Computed values

Formula  Space group  Theory  Result
NbNi3Al2  P4/mmm  r2SCAN meta-GGA  DOS at the Fermi level 0.62 per eV per atom
rhombohedral CrF6La  R-3m, no. 166  HSE06 hybrid DFT  calculated energy gap 5.77 eV
hollandite-type Ir4KO8  I4/m, no. 87  r2SCAN meta-GGA  Ir 5d projected DOS at the Fermi level (states/eV per Ir atom) 0.61; O 2p projected DOS at the Fermi level (states/eV per O atom) 0.18
monoclinic Br3ScY  C2/m, no. 12  r2SCAN+rVV10  atomic volume 28.4 Å³/atom
rhombohedral Bi2GeNiO6  R3, no. 146  r2SCAN+U  average atomic basin volume of bismuth from Bader analysis 17.3 Å³; average atomic basin volume of nickel from Bader analysis 8.7 Å³; average atomic basin volume of germanium from Bader analysis 6.2 Å³; average atomic basin volume of oxygen from Bader analysis 11.8 Å³
cubic F6K2MnV  Fm-3m, no. 225  r2SCAN+U  Curie temperature T_C 9.3 K; mean-field ordering temperature 14 K; θ_CW -15 K; spin-wave bandwidth 2.3 meV; spin-wave stiffness constant D 15 meV Å²; exchange stiffness parameter 0.08 pJ/m
orthorhombic GeLa4OZn  Cmcm, no. 63  r2SCAN meta-GGA  interband ε_2 at 3 eV 9.5; interband ε_2 at 5 eV 6.0
triclinic CeCl6F2  P-1, no. 2  r2SCAN+rVV10  closest Cl–Cl contact distance 2.02 Å; shortest Ce–F bond length 2.24 Å; shortest Ce–Cl bond length 2.58 Å
tetragonal Bi2CaPt  P4/nmm, no. 129  r2SCAN+rVV10  CIE L* 85; CIELAB a* -1; b* coordinate in CIELAB colour space 17; colour coordinate C* (CIELAB) 17
Ba4Fe3S6F4  Pnma  r2SCAN meta-GGA  a-axis hole effective mass 1.4 mₑ
tetragonal BiCu2Pd5Sr2  P4/mbm, no. 127  r2SCAN meta-GGA  calculated band-gap energy (incl. SOC) 0.00 eV
tetragonal CrFe8  I4/mmm, no. 139  r2SCAN meta-GGA  DOS at the Fermi level 0.38 per eV per atom